{"formula": "Ca₂FeNbO₆", "sg": "P4/mmm", "xc": "LDA", "remark": "doubtful", "net magnetization [μB per atom]": 0.23}
{"formula": "MnCuZnAl", "sg": "P4mm", "case": "under 8 GPa pressure", "xc": "PBE", "net magnetization [μB per atom]": 0.57}
{"formula": "FeCoPd", "sg": "P3m1", "xc": "r2SCAN", "net magnetization [μB per atom]": 1.70}
{"formula": "MnPbSTe", "sg": "R3m", "xc": "PBE", "remark": "not the ground state", "net magnetization [μB per atom]": 1.25}
{"formula": "FeMn", "sg": "Pm3̄m", "case": "under 10 GPa pressure", "xc": "PBE", "net magnetization [μB per atom]": 1.52}
{"formula": "TiMoCo4", "sg": "P-6m2", "case": "+1.2% shear strain between [0001] and [1-100]", "xc": "PBE", "net magnetization [μB per atom]": 0.43}
{"formula": "Cr₂Pd₃C", "sg": "P4₃32", "xc": "PBE", "net magnetization [μB per atom]": 0.00}
{"formula": "BaCd2Cr6O12", "sg": "P-6", "xc": "PBE+U", "net magnetization [μB per atom]": 0.86}
{"formula": "Hg₂Cr₂OF₆", "sg": "I4₁/amd", "xc": "r2SCAN", "net magnetization [μB per atom]": 0.00}
{"formula": "CoNi₃AgCd₃", "sg": "P4mm", "xc": "PBE", "net magnetization [μB per atom]": 0.30}
{"formula": "cubic perovskite calcium ferrate(IV)", "xc": "r2SCAN", "net magnetization [μB per atom]": 0.73}
{"formula": "Y₂TiCoO₆", "sg": "Fm3̄m", "xc": "PBEsol", "net magnetization [μB per atom]": 0.08}
{"formula": "NaV₂O₅", "sg": "Cmcm", "xc": "PBEsol", "net magnetization [μB per atom]": 0.12}
{"formula": "Y₃MnO₆", "sg": "Cmc2₁", "xc": "r2SCAN", "net magnetization [μB per atom]": 0.40}
{"formula": "B1 ferrous oxide", "xc": "LAK", "net magnetization [μB per atom]": 2.00}
{"formula": "K₂MnCoF₆", "sg": "P4/mmm", "case": "+2.4% uniaxial strain parallel to [100]", "xc": "HSE06", "remark": "not the ground state", "net magnetization [μB per atom]": 0.80}